Calculated properties

PET-OMAD-S (machine-learned potential) predicts that SnPb3Se4 in Pm-3m has an enthalpy of mixing ΔH_mix from the Fm-3m end members PbSe and SnSe of 2.930 meV per atom.
PBEsol gives Sn3PbSe4 in Pm-3m (remark: doubtful: it includes the strain energy of another functional's geometry) an enthalpy of mixing ΔH_mix from the Fm-3m end members PbSe and SnSe of 6.043 meV per atom.